Calculated properties

| Crystal | Symmetry | System | Theory | Remark | Result | measured |
|---|---|---|---|---|---|---|
| FeB-type ZrSi(211) | - | - | r2SCAN meta-GGA | - | E_vac − EF 3.70 eV | - |
| LaTi3TaN5(106) | Pmmn, #59 | - | DFT (PBEsol) | - | specific surface energy 1.30 J m⁻² | - |
| 4H-GaSb | P63mc | (11-20) surface | r2SCAN meta-GGA | - | ionization energy 4.87 eV | GaSb (F-43m): ionisation energy = 4.76 eV |
| Sc3RhS6 | C2/c, #15 | - | G0W0 with the Bethe-Salpeter equation (from r2SCAN) | - | calculated G0W0+BSE optical gap 1.92 eV; lowest zero-momentum exciton energy EX (G0W0/BSE) 1.95 eV; calculated electron–hole binding energy counted in the optical gap E_opt 0.40 eV | - |
| HgSb2O6 | P-31m, #162 | - | r2SCAN meta-GGA | - | total magnetic moment per atom 0.00 μB/atom | - |
| CuAl3PN5 | C2221 | temperature: 1500, phases: crystal | r2SCAN meta-GGA | - | V_cryst (AIMD, 1500 K) 10.37 Å³/atom | - |
| Y3GeN2 | P63/mmc | - | r2SCAN meta-GGA | - | bulk modulus K 125 GPa | - |
| SrAl2Te4 | I422, #97 | - | r2SCAN+rVV10 | - | cell volume per atom 33.0 Å³/atom | - |
| Ir3Ge2 | P-3m1, #164 | - | r2SCAN meta-GGA | - | mass density 15.65 g/cm^3; cohesive energy of the solid 6.00 eV per atom; DOS at the Fermi level 0.22 per eV per atom | - |
| Pr3VO7 | P63 | Ca on Pr's site | r2SCAN, against HSE06's band edges | 4f levels left out | acceptor ionization energy 1.04 eV; distance of the deepest charge transition level from the closer band edge 1.04 eV | - |
| Ca2CuAlAs2Se | P2/m, #10 | - | r2SCAN meta-GGA | - | G 40 GPa; modulus of elasticity in tension 99 GPa | - |
| HgZn8(OH)Se8Cl | P21/m, #11 | - | HSE06+D3 | - | calculated VBM–CBM gap 2.00 eV | - |
| Zr6CuAu2 | P-62m | (10-10) surface | r2SCAN meta-GGA | - | specific surface energy 1.61 J m⁻² | - |
| Cs3GdF6 | Ia-3, #206 | - | r2SCAN+rVV10 | - | ΔEf -3.51 eV per atom | - |
| TlCuMg17Cd5S24 | P1 | - | r2SCANh | - | calculated band gap with SOC 1.80 eV; mass density 3.02 g/cm^3 | - |
| InAlSb2 | Pna21, #33 | - | HSE06 hybrid DFT | - | calculated VBM–CBM gap 1.23 eV | - |
| Li2BaSrGa2N4 | P21/c, #14 | - | r2SCAN+U ΔSCF, scaled to measurement | - | estimated E_abs (Ce³⁺, lowest 4f→5d) 2.28 eV | - |
| Ca4Zn2As2Te3(01-13) | P-3m1, #164 | - | r2SCAN+rVV10 | - | specific surface energy 0.46 J m⁻² | - |
| Mg2AgIn | P4/mmm, #123 | - | r2SCAN meta-GGA | - | total magnetic moment per atom 0.00 μB/atom | - |
| Lu8O11 | Cc, #9 | - | r2SCAN meta-GGA | - | ε∞ (r2SCAN) 4.86 | - |
| Ga4O5 | P-1, #2 | - | a learned potential, on a structure that the potential relaxed and DFT didn't | - | V_MLIP (MLIP-relaxed geometry, not DFT-relaxed) 11.14 Å³/atom; MLIP formation energy (MLIP-relaxed structure, no DFT relaxation) -1.982 eV per atom; energy relative to competing phases from a machine-learning potential, on a geometry optimized with the potential but not with DFT 129 meV atom⁻¹ | - |
| K16Zn8OTe15 | Pmn21 | (010) surface | r2SCAN meta-GGA | - | H2 adsorption energy ΔE_ads in the molecular state from r2SCAN -0.12 eV | - |
| Ge15P8Te3Se | Pm-3n, #223 | - | r2SCAN+rVV10 | - | ΔEf -0.02 eV per atom | - |
| full-Heusler HfMnRh2 | - | interstitial hydrogen atom (H_i) | r2SCAN meta-GGA | in a cell of 16 atoms | binding energy for single-H insertion -0.32 eV; V(host + one H atom) − V(host) 3.5 Å3 | - |